Simulation summary

tetragonal CuNaC2 in P4/mmm was studied in LDA, where its formation energy from the elements equals 0.5 eV per atom. Within r2SCAN, rhombohedral AgIrLa2 in R3m is found to have a formation energy from the elements of -0.5 eV per atom. tetragonal ordered W0.5Mo0.5Si in P4mm was studied in RPA@r2SCAN, where its formation energy from the elements equals -0.3 eV per atom. Within LDA, LiNbO3-type magnesium titanium trioxide in R3c is found to have a formation energy from the elements of -3.2 eV per atom. Measurements on MgTiO3 (R-3) find a formation enthalpy of -1576.2 kJ/mol.